DFT results

Calculations on KPtGa6 [P4/nmm] with DFT-r2SCAN yield a bulk elastic modulus of 66 GPa.
Calculations on CeNbO4 [I41/amd] with DFT-r2SCAN yield a bulk elastic modulus of 118 GPa.
Calculations on Dy3Sc2Ga3O12 (dysprosium scandium gallium oxide) [P1, no. 1] with DFT-r2SCAN yield a bulk elastic modulus of 197 GPa.
With DFT-r2SCAN, we obtain for HgPt4Te3 (mercury platinum telluride) [R-3m, no. 166] a bulk elastic modulus of 50 GPa.
Calculations on InAsO4 [Pbcn, no. 60] with DFT-r2SCAN yield a bulk elastic modulus of 186 GPa.
Calculations on Mn2GeSi4O12 [C2, no. 5] with r2SCAN+U+rVV10 yield a bulk elastic modulus of 119 GPa.
Calculations on ZrN (zirconium nitride) [R-3m, no. 166] with DFT-r2SCAN yield a bulk elastic modulus of 259 GPa. In experiments on ZrN (Fm-3m), the bulk modulus is 248 GPa.
With DFT-r2SCAN, we obtain for BaLaPd4Ge2Si2 [P4/mmm, no. 123] a bulk elastic modulus of 79 GPa.